DFT results

## gas-phase reaction CaCl2 → CaCl + Cl
a collision-limit estimate on PBE0-D3(BJ) results
remark: not checked against measurements
log10 of an upper bound on the high-pressure rate constant in s⁻¹ at 200 °C: -36.3
log10 of an upper bound on the high-pressure rate constant in s⁻¹ at 300 °C: -27.1
log10 of an upper bound on the high-pressure rate constant in s⁻¹ at 400 °C: -20.6

## amorphous oxide with a metal composition of In:Ga:Zn = 4:1:1, O atom (bonded to 3 In and 1 Zn at 1.92 to 2.30 Å), defect-free, quenched sample 2
HSE06 on r2SCAN geometries results
remark: such values missed their lab check; a learned potential made the glass
¹⁷O quadrupole coupling C_Q (eQV_zz/h): -0.95 MHz

## Si vacancy (V_Si) near the interface of a coherent Si0.5Ge0.5 film on Si(001), 3.5 Å into the Si0.5Ge0.5 from interface 1, at a site bonded to 2 Ge + 2 Si
DFT (r2SCAN) results
remark: one site in one model; shallow levels aren't counted
stable defect charge at EF − EV = 0, with EV that of Si0.5Ge0.5: 0.00 e
stable charge state for the Fermi level at the Si0.5Ge0.5 conduction band minimum: -2 e

## InGaZnO4 (amorphous), O atom (bonded to 1 In, 1 Ga and 1 Zn; 3.21 Å from the defect) at interstitial H (charge +1; as a hydroxyl; nearest metals Zn at 2.4 Å, In at 2.7 Å, In at 2.9 Å, Zn at 2.9 Å and In at 2.9 Å)
HSE06 on r2SCAN geometries results
remark: such values missed their lab check; a learned potential made the glass; includes a lasting rearrangement of the glass
¹⁷O quadrupole coupling C_Q (eQV_zz/h): 4.95 MHz

## the reaction CH2CHCH2* → CH2CHCH* + H* on Co/Si-terminated CoSi(100) precovered with 13.7 Si per nm², 1.17 nm² cell
rev-vdW-DF2 results
remark: this method missed its lab check on clean surfaces' barriers; the surface itself rearranges; the barrier may be far too high, as the path may not begin at the reactant's lowest pose
Ea of the reverse step, with the products adsorbed apart as the reference: 1.76 eV

## Sigma 17 (410)[001] symmetric tilt CSL boundary in tantalum (BCC)
DFT (r2SCAN) results
remark: not checked against measurements
work of separation relative to the crystal's relaxed free surfaces: 4.05 J/m²
work of separation of the perfect crystal along the grain boundary planes: 5.53 J/m²

## SiH4 on Ge(100)-(2×1) with each dimer atom capped by a single Cl, coverage 0.78 per nm², intact
r2SCAN+rVV10 results
shortest non-bonded adsorbate Si to surface Cl distance: 3.65 Å
maximum change in Si–H bond length upon adsorption: 0.002 Å

## bcc W(110) / 3 atomic planes of N-terminated rock-salt TiN(111) / fcc Cu(111) junction, listed from the bottom up, matched at 10:9:12 surface cells, strained by up to 2.2%, each crystal's close-packed rows turned from the last one's by 0° then 29°
r2SCAN + Landauer transport results
remark: this method missed its lab check on sharp joins of pure metals; an idealized interface
RA product: 7.46 fΩ m²
1 − T̄ for electrons incident from the lower W (T̄ = mean transmission probability): 86.0 %
average electron reflection coefficient, incident from the top Cu: 89.5 %
G/A (Landauer): 0.1176 ×10¹⁵ S/m²

## 4H-SiC (P63mc), B on Si's site next to a vacancy of C, in its lowest form at each charge
DFT (r2SCAN) results
remark: not checked against measurements
ΔV_rel (q = +1, EF = EV): -6.3 Å3
V_rel (q = +1, EF = CBM): -5.9 Å3
change in formation energy per unit tensile biaxial strain in the (001) plane for charge state +1 with the Fermi level at the valence band maximum: 269 meV/%
first derivative of the defect formation energy with respect to tensile strain, [100] uniaxial stress, q = +1, Fermi level pinned at the top of the valence band: 107 meV/%

## gaseous IrMeF, name: fluoro(methyl)iridium
binary-encounter-Bethe (BEB) theory on Hartree-Fock orbitals with an ωB97M-V threshold results
remark: not checked against measurements; Hartree-Fock's electronic state may differ from DFT's; a ground state's spin is unsure
total electron-impact ionization cross section at 70 eV: 9.42 Å²
total electron-impact ionization cross section at 100 eV: 9.42 Å²
total electron-impact ionization cross section at 200 eV: 7.87 Å²
total electron-impact ionization cross section at 500 eV: 4.83 Å²
total electron-impact ionization cross section at 1000 eV: 2.99 Å²

## the aqueous reaction Si(OH)3(CH2CH3) + H2O → CH3(CH3) + Si(OH)4, undissociated molecules at 1 mol/L in pure water, no explicit solvent
LC-ωPBE-D3(BJ)/SMD//B3LYP-D4 results
remark: checked against only a few measurements
reaction Gibbs energy ΔrG at 25 °C: -101.7 kJ mol⁻¹

## reaction COOH* → CO* + OH* on Si-terminated IrSi(011) (axes b < a < c)
rev-vdW-DF2 results
remark: the saddle is mainly another motion than the bond's breaking
d(C–O) at the transition state for the bond being cleaved: 1.38 Å
modulus of the imaginary harmonic frequency of the transition structure on a rigid slab: 56 1/cm
net Bader charge of the adsorbate at the transition state: -0.32 e
ZPE difference between transition state and initial state: -0.04 eV

## Ru(0001)-p(2×2)-O (θ = 1/4, hcp sites), surface Ru atom (bonded to 9 Ru, and to P of the adsorbate; 1.2 Å below the adsorbate-free surface's top heavy atom; one of 2 alike) beside reacted PCl3 (split into ClP (on O and Ru) and 2 × Cl (on Ru)), coverage 0.99 per nm²
r2SCAN ΔSCF on r2SCAN+rVV10 geometries results
remark: its lab check passed, but had no case like this; other products may be lower
Ru 3d5/2 core-level binding energy (CLBE, Fermi-level reference, aligned to one measured peak): 279.76 eV
ruthenium 3d5/2 core-electron binding energy shift (ΔCEBE) from the same level in the substrate: -0.23 eV
Ru 3d5/2 BE shift from the substrate line (initial-state part only): -0.28 eV
final-state component of the Ru 3d5/2 CLS (referenced to the substrate line): 0.05 eV

## isolated Cs⁰–Au⁰ atom pair, lowest electronic state found, relative to the separate atoms
scalar-relativistic CCSD(T) results
remark: not checked against measurements; less sure, as one determinant describes the pair poorly
interatomic potential energy U(r) at r = 0.8 Å: 914.3 eV

## added fluorine atom in amorphous TaN, in one cell, at the highest saddle of the easiest endless path, with nearby atoms Ta 2.10, Ta 2.10, Ta 2.20, Ta 2.32 Å away, without zero-point energy
PBEsol on rescaled r2SCAN geometries results
remark: not checked against measurements; an unconverged hop may be higher; for H in metallic glasses such barriers are mostly above the measured ones; a learned potential made the glass
Ea for permeation from F2(g) per atom: -0.68 eV
diffusion activation energy: 2.81 eV

## gas-phase dissociative electron attachment e⁻ + TaCl2(OEt) → TaCl(OEt)⁻ + Cl
PBE0-D3(BJ)//ωB97X-D3(BJ) results
remark: not checked against measurements; a ground state's spin is unsure
thermochemical threshold at 0 K: 3.95 eV